Computed values

Compound, Symmetry, measured, Method, Result
BaAg2, "P6/mmm, #191", -, r²SCAN, mass density 6.57 g cm⁻³; cohesive energy 2.88 eV atom⁻¹; Fermi-level density of states 0.34 per eV per atom
Pb(OH)I, Pnma, "density 6.827 g/cm³ (iodolaurionite, single crystal, 288 K, specific gravity)", r2SCAN+rVV10, mass density 6.83 g cm⁻³; decomposition energy ΔEd (compound minus competing phases) -46 meV atom⁻¹; cohesive energy 3.50 eV atom⁻¹
ScMgRuH6, "F-43m, #216", -, r²SCAN, mass density 3.98 g cm⁻³; decomposition energy ΔEd (compound minus competing phases) 47 meV atom⁻¹; cohesive energy 3.33 eV atom⁻¹; Fermi-level density of states 0.32 per eV per atom
Rb2Ba2W3O12, "C2, #5", -, r²SCAN, mass density 5.66 g cm⁻³; decomposition energy ΔEd (compound minus competing phases) 51 meV atom⁻¹; cohesive energy 5.98 eV atom⁻¹
Sr2CdUO6, P21/c, -, r²SCAN, mass density 6.88 g cm⁻³; decomposition energy ΔEd (compound minus competing phases) 2 meV atom⁻¹; cohesive energy 5.69 eV atom⁻¹
KNb(CN)4, "P422, #89", -, GGA-PBEsol, mass density 2.60 g cm⁻³
Nb2Ni3Si Laves phase, -, -, GGA-PBE, mass density 8.22 g cm⁻³; decomposition energy ΔEd (compound minus competing phases) 43 meV atom⁻¹; cohesive energy 5.94 eV atom⁻¹; Fermi-level density of states 1.55 per eV per atom
BeAlB, "P-3m1, #164", -, r²SCAN, mass density 2.55 g cm⁻³; decomposition energy ΔEd (compound minus competing phases) 29 meV atom⁻¹; cohesive energy 4.59 eV atom⁻¹; Fermi-level density of states 0.07 per eV per atom
Rb3CrS4, "P-421c, #114", -, r²SCAN, mass density 2.90 g cm⁻³; cohesive energy 3.31 eV atom⁻¹
Dy2GeTe, R-3m, -, GGA-PBE, mass density 7.91 g cm⁻³; decomposition energy ΔEd (compound minus competing phases) -95 meV atom⁻¹; Fermi-level density of states 0.15 per eV per atom
Na3La2(BO3)3, "Amm2, #38", -, GGA-PBE, mass density 3.99 g cm⁻³; decomposition energy ΔEd (compound minus competing phases) 1 meV atom⁻¹; cohesive energy 6.09 eV atom⁻¹
ZrNI, P4/nmm, "ZrNI (FeOCl type, Pmmn): density 5.31 g/cm³ (X-ray density, X-ray powder diffraction)", r2SCAN+rVV10, mass density 5.83 g cm⁻³; decomposition energy ΔEd (compound minus competing phases) 63 meV atom⁻¹; cohesive energy 5.68 eV atom⁻¹